First-principles data

Formula  System  Theory  Remark  Result
Cl_O defect in amorphous InGaZnO4  on O site, pre-defect bond distances 1.83 Å to Ga and 2.11/2.18/2.27 Å to In  DD-PBE0  a learned potential made the glass; not checked against measurements; one site in one model; a lower form of another sort isn't counted  reaction energy of filling the O vacancy (negative if favourable) (from ½Cl2, charge 0 when empty and +1 when filled, Fermi level at the conduction band minimum) -0.38 eV; reaction energy of filling the O vacancy (negative if favourable) (from ½Cl2, charge +2 when empty and +1 when filled, Fermi level at the conduction band minimum) -1.79 eV
Cl on O's site in amorphous In-Ga-Zn oxide (In:Ga:Zn = 2:1:1)  at an O site originally bonded to Ga at 1.86 Å, Ga at 1.88 Å, Zn at 2.10 Å, In at 2.14 Å  HISS  a learned potential made the glass; not checked against measurements; one site in one model  reaction energy of filling the O vacancy (negative if favourable) (from ½Cl2, charge 0 when empty and +1 when filled, Fermi level at the conduction band minimum) -1.35 eV; reaction energy of filling the O vacancy (negative if favourable) (from ½Cl2, charge +2 when empty and +1 when filled, Fermi level at the conduction band minimum) -2.29 eV
Cl on O's site in amorphous In-Ga-Zn oxide (In:Ga:Zn = 3:2:1)  at an O site originally bonded to Ga at 1.86 Å, Ga at 1.95 Å, In at 2.15 Å  HISS  a learned potential made the glass; not checked against measurements; one site in one model; includes a lasting rearrangement of the glass  reaction energy of filling the O vacancy (negative if favourable) (from ½Cl2, charge 0 when empty and +1 when filled, Fermi level at the conduction band minimum) -3.21 eV; reaction energy of filling the O vacancy (negative if favourable) (from ½Cl2, charge +2 when empty and +1 when filled, Fermi level at the conduction band minimum) -2.94 eV
substitutional fluorine impurity (F_O) in amorphous In-Ga-Zn-O of composition In:Ga:Zn = 4:1:1  O site originally coordinated by two Ga at 1.85 and 1.87 Å and one In at 2.13 Å  DD-PBE0  a learned potential made the glass; not checked against measurements; one site in one model  reaction energy of filling the O vacancy (negative if favourable) (from ½F2, charge 0 when empty and +1 when filled, Fermi level at the conduction band minimum) -4.19 eV; reaction energy of filling the O vacancy (negative if favourable) (from ½F2, charge +2 when empty and +1 when filled, Fermi level at the conduction band minimum) -4.12 eV